{"compound": "cation-codoped polar orthorhombic HfO2 containing Si (6.25% of cation sites) and Ti (6.25% of cation sites)", "system": "stress-free, one quasi-random Hf28Si2Ti2O64 cell, uniform polarization reversal with the polar and spacer layers swapping roles", "method": "r2SCAN+rVV10", "remark": "the polar phase is strongly distorted", "volume per cation at the transition state [Å^3]": 34.01, "calculated VBM–CBM gap (at the transition state) [eV]": 3.7}
{"compound": "sphalerite-structure AlN:(Mg,Sn) with 16.7 at.% Mg and 16.7 at.% Sn relative to all cations", "system": "stress-free, one quasi-random Al32Mg8Sn8N48 cell", "method": "r2SCAN+rVV10", "unit-cell volume per cation site [Å^3]": 22.89}
{"compound": "scandium-doped ZrO2, monoclinic P21/c polymorph, 12.5% cation-site substitution, 3.12% of O sites vacant as compensation", "system": "clamped to the polar phase's (001) plane at +2% biaxial strain, in its own lowest orientation, one quasi-random Zr28Sc4O62 cell", "method": "r2SCAN+rVV10", "unit-cell volume per cation site [Å^3]": 35.08, "(σxx + σyy)/2 with z along the plane normal, tensile positive [GPa]": 0.0}
{"compound": "neodymium-doped HfO2 in the polar Pca2_1 phase, Nd on 6.25% of cation sites with compensating V_O on 1.56% of O sites", "system": "(111) film at +2% biaxial strain, one quasi-random Hf30Nd2O63 cell, uniform polarization reversal with the polar and spacer layers swapping roles", "method": "r2SCAN+rVV10", "remark": "another path to the same state is lower; 4f levels left out", "volume per cation at the transition state [Å^3]": 35.63, "calculated VBM–CBM gap (at the transition state) [eV]": 4.0}
{"compound": "wurtzite AlN co-doped with Mg (37.5% of cation sites) and W (12.5% of cation sites)", "system": "stress-free, one quasi-random Al24Mg18W6N48 cell, uniform polarization reversal through the layered hexagonal structure", "method": "r2SCAN+rVV10", "remark": "an electronic state is unsure", "volume per cation at the transition state [Å^3]": 22.39, "axial ratio c/a of the saddle-point configuration": 1.382}
{"compound": "AFE Pbca HfO2 containing substitutional N (3.12% of anion sites) and compensating O vacancies (1.56% of O sites)", "system": "clamped to the polar phase's (001) plane at -2% biaxial strain, in its own lowest orientation, Hf32O61N2 cell", "method": "r2SCAN+rVV10", "unit-cell volume per cation site [Å^3]": 32.96, "(σxx + σyy)/2 with z along the plane normal, tensile positive [GPa]": -0.6}
{"compound": "sphalerite-structure GaN:(Li,Si) with 2.08 at.% Li and 4.17 at.% Si relative to all cations", "system": "stress-free, one quasi-random Ga45Si2LiN48 cell", "method": "r2SCAN+rVV10", "unit-cell volume per cation site [Å^3]": 22.42}
{"compound": "rock salt AlN with Mg on 4.17% of the cation sites and Ge on 4.17% of the cation sites", "system": "stress-free, one quasi-random Al44Mg2Ge2N48 cell", "method": "r2SCAN+rVV10", "unit-cell volume per cation site [Å^3]": 16.61}